{"compound": "amorphous HfAl2O5", "system": "reaction Hf-O + NH3 → Hf-NH2 + H-O of one molecule with one Hf-O bond, at one 1.96 Å bond picked for a low product, with the attacked Hf bonded to 6 O, and the leaving O to 2 Hf at an angle of 139° to the bond, at the transition state", "method": "r2SCAN+rVV10", "remark": "a learned potential made the glass; other bonds change too; leaves out any barrier to the bond's final parting", "imaginary wavenumber ν̃‡ with the spectator glass atoms fixed [cm⁻¹]": 290, "internuclear distance r between the attacked hafnium and the leaving oxygen [Å]": 2.12, "distance between the attacked Hf and the N of the molecule [Å]": 2.59, "separation of the migrating hydrogen from the molecule-derived nitrogen [Å]": 1.13, "r(leaving O···transferred H) [Å]": 1.29}